Simulation summary

With r²SCAN+rVV10, we obtain for the (010) surface of ScBi3O6 (P21/c) (9.2 Å film) an electron affinity χ of 3.02 eV.

Calculations on a thin (100)-oriented layer of ScRhPtIn intermetallic (thickness ~11 Å, Sn replacing the outermost In atoms) with HSE06 (remark: doubtful) yield a near-Fermi-level density of states (DOS, window half-width ≈ 0.2 eV) of 0.322 states/eV per atom.

With vdW-DF2, we obtain for neutral O_{i} in ordered BaIn0.5Ga3.5 (P-4m2, tetragonal) (supercell size: 30 atoms) a near-Fermi-level density of states (DOS, window half-width ≈ 0.4 eV) of 0.285 states/eV per atom.

Calculations on the scandium tantalum boride Sc2TaB2 (C2/c, monoclinic) with HSE06 yield an average volume per atom of 16.3 A^3/atom.

Calculations on a 2D form of magnesium iodide MgI2 (P3m1, trigonal) (4-layer-thick film) with rVV10 yield a cleavage energy Ecl of 0.27 J m-2.

Calculations on Cr2Rh3Pt4 (C2/m) with MGGAC (remark: not the ground state; doubtful) yield a net spin moment of 0.42 Bohr magnetons per atom.

With r²SCAN+rVV10, we obtain for neutral He_{i} in ScHfIrCo intermetallic (F-43m, cubic) (32-atom supercell, referenced to the pure elements) (remark: doubtful: it includes the strain energy of another functional's geometry) a formation energy E_f of 4.02 eV.

Calculations on Cr2Ta2C3 (C2/m) with r²SCAN yield a near-Fermi-level density of states (DOS, window half-width ≈ 0.2 eV) of 0.475 states/eV per atom.

Calculations on La_{Ba} in BaMg2 intermetallic (P63/mmc, hexagonal) (1 in every 12 substituted) with r²SCAN+rVV10 yield a near-Fermi-level density of states (DOS, window half-width ≈ 0.4 eV) of 0.790 states/eV per atom.

Calculations on W_{Mo} in D019 MoCo3 (1 in every 6 substituted) with PBEsol yield a near-Fermi-level density of states (DOS, window half-width ≈ 0.4 eV) of 0.894 states/eV per atom, a DOS spin polarization near EF of -1.78 %, a total magnetic moment per cell of 4.661 μB and a largest local spin magnetic moment μ_spin of 0.325 μB.

Calculations on the (0001) surface of ytterbium aluminum germanide YbAl2Ge2 (P-3m1, trigonal) (6.7 Å thin film) with PBEsol yield a vacuum work function of 4.19 eV.

With HSE06, we obtain for the (10-11) surface of WN2 (P6422) (15.8 Å film) an electron affinity χ of 4.75 eV.